Simulation summary

Formula  System  Theory  Remark  Result
Mo(110) (clean surface)  ordered monolayer of the carboxylic acid C11H5F17O2 (R-COOH → RCOO* + ½ H2, R = 1H,1H,2H,2H-perfluorodecyl), 2.38 molecules/nm², 1 per cell  rev-vdW-DF2  not checked against measurements  work function of the uncoated surface 4.83 eV
S vacancy near the interface of amorphous HfO2 on one-layer WS2  1.5 Å into the monolayer WS2 from interface 1, at a site bonded to 3 W, Fermi level at the VBM of monolayer WS2, against orthorhombic S8  r2SCAN+rVV10  one site in one model; not checked against measurements  formation energy (charge 0) 3.26 eV; formation energy (charge -1) 4.60 eV; formation energy (charge -2) 6.51 eV